Computed values

With DFT (r2SCAN), we obtain for Ba3ZrTi2O9 (Amm2, No. 38) (pressure: 6 GPa) a cell parameter a of 4.045 Å, a lattice parameter b of 5.679 Å, a cell length c of 17.04 Å, a calculated density of 6.305 g cm⁻³, a mean nearest-neighbor separation of 2.137 Å and a shortest Zr–X distance (X in the first shell) of 2.022 Å.